Simulation summary

| compound | space group | method | enthalpy of formation [eV/atom] |
|---|---|---|---|
| Ge4SnSTe2Se2 | #12 | r2SCAN | -0.1 |